First-principles data

* ScSeS (100) in #2, 11.2 Å thick film: r2SCAN γ_surf 0.68 J/m²
* scandium chromium oxide (ScCrO3) in #62: HISS (remark: not the ground state) calculated band gap 5.43 eV
* MnSbS2Cl in Pnma, (010) surface, 7.5 Å film: sX-LDA (remark: not the ground state) IP 6.62 eV
* VMoSeTe3 in #12, two-dimensional crystal, 3 layers thick: HSE06 electronic DOS in a window of about ±0.2 eV centered on the Fermi energy 0.400 states/eV per atom
* Ta-Mn-Ni-Rh compound TaMnNi5Rh in #47: PBEsol average volume per atom 11.8 Å^3/atom
* Zn-In-Ga compound ZnIn4Ga5 in #1, Tl-on-Ga substitution (TlGa) (site 2 of 5), on 1 of 15 sublattice sites: BEEF-vdW electronic DOS in a window of about ±0.4 eV centered on the Fermi energy 0.395 states/eV per atom
* gadolinium osmium silicide (GdOs2Si2) in #139, (100) surface, 8.3 Å thick film: HSE06 electronic DOS in a window of about ±0.2 eV centered on the Fermi energy 0.484 states/eV per atom, spin polarization near the Fermi level 13.32 %, maximum site-projected spin moment 7.176 μ_B
* ruthenium iridium oxide (RuIrO4) in #65, neutral C interstitial (C_i), cell size N_atoms = 24: HISS electronic DOS in a window of about ±0.4 eV centered on the Fermi energy 0.245 states/eV per atom
* ZrNbW2N4 in P-6m2, (11-20) surface, 5.9 Å film: vdW-DF-cx work function 3.68 eV
* Mg-In-Bi compound MgInBi in #216: SG4 Voigt–Reuss–Hill shear modulus 13.91 GPa, Hill Young's modulus EH 37.44 GPa, elastic stiffness c11 70.88 GPa, elastic stiffness c12 25.47 GPa, elastic stiffness c44 9.90 GPa, νH 0.346
* scandium titanium arsenide (Sc4TiAs5), slab cut parallel to the (100) plane, thickness ≈ 8 Å, indexed as {310} in the underlying cubic cell: HSE12s electronic DOS in a window of about ±0.2 eV centered on the Fermi energy 0.327 states/eV per atom
* In4Al3Sb7 in Imm2, Pb substituting for In (site 2 of 2), 1 in 8: PBEsol substitution energy E_sub 0.91 eV
* Ga3P2As (100) in #12, 11.8 Å thick film: HISS+SOC calculated band gap 1.44 eV
* ordered Zn0.5Cd0.5GeO3 in #146: PBEsol average volume per atom 10.1 Å^3/atom
* scandium indium aluminum nitride (Sc4In2AlN7) in #8, neutral In vacancy (VIn) (site 2 of 2), cell size N_atoms = 42: DSH calculated largest spacing between adjacent energy levels near the Fermi level 1.181 eV, calculated energy gap between occupied and unoccupied states 0.000 eV, total spin moment per cell 3 μ_B, maximum site-projected spin moment 0.611 μ_B
* yttrium silver germanide (Y2AgGe2) in #127, neutral antisite Ge on the Ag sublattice (GeAg), cell size N_atoms = 30: r2SCAN average outward breathing displacement of the defect's nearest neighbours 0.057 Å, maximum atomic displacement in the host lattice 0.177 Å
* ordered Sc0.5Al0.5N in #10, neutral Al vacancy (VAl) (site 1 of 2), 48-atom supercell, elemental reference states: LDA (remark: doubtful: it includes the strain energy of another functional's geometry) energy of formation 7.66 eV
* ordered Mg0.5Cd0.5Se in #8: HSE06 calculated largest spacing between adjacent energy levels near the Fermi level 2.458 eV, calculated energy gap between occupied and unoccupied states 2.458 eV
* Ca-Ir-Zn compound CaIr2Zn4 in #139, (101) surface, 12.3 Å thick film: HSEsol calculated band gap 0.00 eV
* Zn-Cu-Ag compound ZnCu2Ag12 in #71: r2SCAN+rVV10 (remark: doubtful: it includes the strain energy of another functional's geometry) E_form 0.04 eV atom⁻¹
* tetragonal Cu3AsS4, Br-on-S substitution (BrS), on 1 of 16 sublattice sites: r2SCAN+SOC electronic DOS in a window of about ±0.4 eV centered on the Fermi energy 0.338 states/eV per atom
* ordered In0.5Al0.5S in #12, Cl-on-S substitution (ClS) (2-fold site), on 1 of 16 sublattice sites: r2SCAN+SOC (remark: doubtful: it includes the strain energy of another functional's geometry) substitution energy E_sub -0.29 eV
* Pd12In3Sn in P4/mmm, Ga substituting for In (site 1 of 2), 1 in 6: r2SCAN lattice parameter a 3.999 Å, unit-cell parameter c 15.84 Å, average distance from the impurity site to the 12 nearest atoms 2.775 Å, atomic volume change ΔΩ/Ω0 -1.014 %
* Hf2Ti5C2N5 in #2, neutral N vacancy (VN) (next to 6 Ti), 28-atom supercell, elemental reference states: HSE06 (remark: doubtful: it includes the strain energy of another functional's geometry) energy of formation 2.89 eV